First-principles data

Calculations on the (0001) surface of AlMoSi [#153] (11.0 Å thick layer) with DFT-r2SCAN yield a computed band gap of 0.00 eV.